PBEsol gives a sheet of MgCdCl4 (+2% uniaxial strain in its plane, at right angles to a shortest lattice vector) an elastic strain energy of 1.412 meV per atom and an in-plane uniaxial stress (+ tensile, − compressive) of 0.582 N/m.
PBEsol gives La<sub>2</sub>O<sub>8</sub>SbTa (Cm, monoclinic) (-1% (010) biaxial strain) an elastic strain energy of 1.879 meV per atom and an average in-plane stress (tensile positive) of -2.235 GPa.
PET-OMat-S (machine-learned potential) predicts that niobium mononitride (NbN) (I4<sub>1</sub>md, tetragonal) (+1% (100) biaxial strain) has an elastic strain energy of 4.507 meV per atom and an average in-plane stress (tensile positive) of 6.439 GPa.
PET-MAD-S 1.6+D3(BJ) (machine-learned potential) predicts that ordered Hg<sub>0.25</sub>Zn<sub>0.75</sub>Se<sub>0.5</sub>Te<sub>0.5</sub> (Pmm2, orthorhombic) (ε_[100] = +1.5%, uniaxial) has an elastic strain energy of 1.130 meV per atom and a uniaxial stress σ (positive in tension) of 0.891 GPa.
PET-OMAD-S (machine-learned potential) gives ordered Hf<sub>0.5</sub>Zr<sub>0.5</sub>ReSi (Amm2, orthorhombic) (ε_[100] = -1.5%, uniaxial) an elastic strain energy of 2.793 meV per atom and a uniaxial stress σ (positive in tension) of -3.821 GPa.
EAM (force field) predicts that B2 MoTa (+1.5% (111) biaxial strain, out-of-plane dimension fixed) has an elastic strain energy of 11.50 meV per atom and an average in-plane stress (tensile positive) of 7.094 GPa.
PBE gives dicobalt boride (Co<sub>2</sub>B) (I4/mcm, tetragonal) (+3% (001) biaxial strain, out-of-plane dimension fixed) (remark: doubtful) an elastic strain energy of 28.17 meV per atom.
PBE predicts that InGaAs2 (R3m) (-1.5% biaxial strain in the (0001) plane) has an elastic strain energy of 4.534 meV per atom and an average in-plane stress (tensile positive) of -1.815 GPa.
PET-MAD-S 1.6 (machine-learned potential) predicts that the Nb-W-Mo compound NbW<sub>2</sub>Mo<sub>2</sub> (Fmmm, orthorhombic) (-1% (100) biaxial strain) has an elastic strain energy of 3.455 meV per atom and an average in-plane stress (tensile positive) of -3.415 GPa.
MACE-MPA-0 (machine-learned potential) predicts that the cobalt nickel germanide CoNiGe<sub>2</sub> (Pmc2<sub>1</sub>, orthorhombic) (ε_[010] = +1%, uniaxial) has an elastic strain energy of 0.387 meV per atom and a uniaxial stress σ (positive in tension) of 0.938 GPa.
PBEsol predicts that tetragonal lead titanium oxide (ε_[001] = +0.5%, uniaxial) has an elastic strain energy of -0.049 meV per atom and a uniaxial stress σ (positive in tension) of 0.046 GPa.
r2SCAN gives ordered Hg<sub>0.25</sub>Zn<sub>0.75</sub>S (P-4m2, tetragonal) (+2.4% (001) biaxial strain) an elastic strain energy of 5.577 meV per atom and an average in-plane stress (tensile positive) of 1.732 GPa.